Simulation summary

| Formula | System | Theory | Remark | Energy difference ΔE w.r.t. the monoclinic (m) film [meV per formula unit] |
|---|---|---|---|---|
| Si-doped polar orthorhombic Hf$_{0.5}$Zr$_{0.5}$O$_{2}$ (Pca2₁) with Si on 6.25% of cation sites | Hf$_{15}$Zr$_{15}$Si$_{2}$O$_{64}$ SQS supercell, one configuration, matched to the polar phase's (001) plane at +1% biaxial strain, own lowest-energy orientation | HSE06 on r²SCAN+rVV10 geometries | not checked against measurements | 58.5 |
| antipolar Pbca phase of ZrO$_{2}$ with 6.25% Si substitution on the cation sublattice | Zr$_{30}$Si$_{2}$O$_{64}$ SQS supercell, one configuration, matched to the polar phase's (001) plane at 0% biaxial strain, own lowest-energy orientation | r2SCAN | not checked against measurements | 56.5 |
| antipolar Pbca phase of HfO$_{2}$ with 6.25% Si substitution on the cation sublattice | Hf$_{30}$Si$_{2}$O$_{64}$ SQS supercell, one configuration, matched to the polar phase's (111) plane at -3% biaxial strain, own lowest-energy orientation | PBEsol | not checked against measurements; the monoclinic phase is strongly distorted | 52.6 |
| vacancy-compensated Al-doped Pca2₁ HfO$_{2}$, Al on 6.25% of cation sites and vacancies on 1.56% of O sites | Hf$_{30}$Al$_{2}$O$_{63}$ SQS supercell, one configuration, matched to the polar phase's (111) plane at +3% biaxial strain, own lowest-energy orientation | HSE06 on r²SCAN+rVV10 geometries | not checked against measurements; the best-oriented polar phase is strongly distorted | 40.0 |